[evGW0@r²SCAN] AgInTe₂ in P2₁: calculated band-gap energy = 0.39 eV; vs lab value: AgInTe2 (chalcopyrite, I-42d): band gap = 0.97 eV (300 K)
[DFT (r2SCAN)] ZrScTi₂Ni₈In₄ in I4/mmm: N(E) within ~0.4 eV of EF = 0.690 states/eV per atom
[r²SCAN+D3(BJ)] InSb₃S₂Te₄ in Pm, (001)-plane biaxial strain: +1%: cell volume per atom = 30.1 Å³ per atom
[DFT (PBEsol)] Fe8Al3 in R-3m, no spin: N(E) within ~0.4 eV of EF = 2.061 states/eV per atom, ΔE relative to the FM-initialized calculation = 310.5 meV per Fe atom
[SOGGA] Ga₄Al₃As₇ in R3, at a pressure of 2 GPa: directional harmonic mean hole mass ⟨1/mh*⟩⁻¹ = 0.168 m_e
[hybrid DFT (HSE06)] CdCoO₂ in P4/nmm (remark: not the ground state): N(E) within ~0.2 eV of EF = 0.185 states/eV per atom, spin polarisation of the electronic states near the Fermi level = -94.09 %, maximum local spin moment = 2.584 μ_B
[GW (G0W0@HSE06)] La₄Y₃AlO₁₂ in P1̄, (100)-plane biaxial strain: +2.4%: calculated lowest direct bandgap = 6.582 eV
[DFT (PBEsol)] KYIn2Cl6 in R3, R3 order with 40% unlike pairs (remark: doubtful: a label or description may not fit the structure that was computed): energy measured from that of the R3 ordering with an unlike-pair fraction of 100% = 4.905 meV per atom
[hybrid DFT (HSE06)] FeRh₃Ni₃ in I4mm (remark: doubtful: the cell isn't fully relaxed): N(E) within ~0.2 eV of EF = 0.561 states/eV per atom, spin polarisation of the electronic states near the Fermi level = -52.87 %, maximum local spin moment = 3.509 μ_B
[DFT (PBEsol)] MgZnSe₂ in P4/mmm: wavenumber of the lowest-lying optical phonon at the Brillouin zone centre (negative if imaginary) = 42.26 cm^-1
[PBEsol+SOC] L12 AlCo₃: N(E) within ~0.2 eV of EF = 1.591 states/eV per atom, maximum local spin moment = 1.288 μ_B, largest orbital moment magnitude on any atom = 0.097 μ_B
[DFT (r2SCAN)] Ti₆Y₂N in P3̄m1 (remark: doubtful: the average over energy may be far from the value at the Fermi level itself, and can even change the other way): N(E) within ~0.2 eV of EF = 1.019 states/eV per atom
[DFT (PBEsol)] LaZn in Pm3̄m: N(E) within ~0.2 eV of EF = 1.013 states/eV per atom, average band velocity magnitude at EF = 4.253 10⁵ m/s
[DFT (r2SCAN)] YNi₄Si₆ in I4̄2m, lattice parameters set to YRu₄Si₆ values: mean distance to the closest neighbouring atom = 2.425 Å, average nearest-neighbor distance at the 8-coordinate Ni site = 2.526 Å
[hybrid DFT (HSE06)] ZnTlGaSe2Te2 in C2, on the lattice of ZnInGaSe2Te2: me* = 0.19 m_e
[DFT (r2SCAN)] Nb₅Ni in Cmmm: a = 4.570 Å, b lattice parameter = 13.31 Å, length of lattice vector c = 3.299 Å, mass density = 8.659 g/cm^3, mean distance to the closest neighbouring atom = 2.721 Å, smallest first-neighbour distance of niobium = 2.720 Å
[PET-OMat-S (machine-learned potential)] Sc₂Mg₃Ge in Pm: wavenumber of the lowest-lying optical phonon at the Brillouin zone centre (negative if imaginary) = 85.94 cm^-1
[DFT (PBEsol)] Pu₂Au₂In in P4/mbm (remark: not the ground state): wavenumber of the lowest-lying optical phonon at the Brillouin zone centre (negative if imaginary) = 42.31 cm^-1
[LDA+SOC] RhNi₄ in I4/mmm: N(E) within ~0.2 eV of EF = 1.829 states/eV per atom, maximum local spin moment = 0.612 μ_B, largest orbital moment magnitude on any atom = 0.053 μ_B
[r²SCAN-L] μ-Nb₇Ni₆: N(E) within ~0.4 eV of EF = 1.041 states/eV per atom
[r²SCAN+SOC] cubic perovskite SrTaO₃, (110)-plane biaxial strain: +1.5%: calculated band-gap energy = 0.00 eV
[HISS] CsPrCdSe₃ in Cmcm, (001)-plane biaxial strain: -3%: maximum local spin moment = 1.989 μ_B
[HISS] Zr2Ag2Mg3Sn in Fmmm, on the lattice of Zr2Ag2In3Sn: calculated band-gap energy = 0.00 eV
[hybrid DFT (HSE06)] Mg₂Co₁₀As₃P in C2 (remark: doubtful: it relaxed to a cell whose proportions differ from the given one's by over 8%): N(E) within ~0.4 eV of EF = 0.183 states/eV per atom, spin polarisation of the electronic states near the Fermi level = 27.24 %, maximum local spin moment = 2.211 μ_B